Calculated properties

Calculations on an In atom (bonded to 5 O; 2.57 Å from the defect) at an O vacancy (charge +2; the missing O was bonded to 3 In; nearest metals In at 2.5 Å, In at 2.6 Å, In at 2.9 Å, Ga at 3.1 Å and In at 3.2 Å) in amorphous In-Ga-O with In:Ga = 3:1 with HSE06 on r²SCAN geometries (remark: such values missed their lab check, which had only other elements; a learned potential made the glass; includes a lasting rearrangement of the glass) yield a ¹¹⁵In nuclear quadrupole coupling constant (C_Q) of 124 MHz.
With r²SCAN, we obtain for an In atom (bonded to 5 O; 2.84 Å from the defect) at interstitial H (charge +1; as a hydroxyl; nearest metals In at 2.6 Å, In at 2.7 Å, In at 2.7 Å, In at 2.8 Å and In at 2.8 Å) in amorphous In-Zn-O with In:Zn = 5:1 (remark: such values missed their lab check, which had only other elements; a learned potential made the glass) a ¹¹⁵In nuclear quadrupole coupling constant (C_Q) of -200 MHz and an asymmetry parameter η of the electric field gradient tensor of 0.45.
With HSE06 on r²SCAN geometries, we obtain for an In atom (bonded to 6 O; to 5 O without the defect; 2.52 Å from the defect) at interstitial H (charge +1; as a hydroxyl; nearest metals In at 2.5 Å, In at 2.5 Å, In at 2.8 Å, In at 3.0 Å and In at 3.3 Å) in amorphous In-Ga-Zn oxide (In:Ga:Zn = 4:1:1) (remark: such values missed their lab check, which had only other elements; a learned potential made the glass) a ¹¹⁵In nuclear quadrupole coupling constant (C_Q) of 284 MHz.
Calculations on an In atom (bonded to 5 O at 2.04 to 2.29 Å) in amorphous In-Zn-O with In:Zn = 2:1 (defect-free quenched configuration #8) with HSE06 on r²SCAN geometries (remark: such values missed their lab check, which had only other elements; a learned potential made the glass) yield a ¹¹⁵In nuclear quadrupole coupling constant (C_Q) of -324 MHz.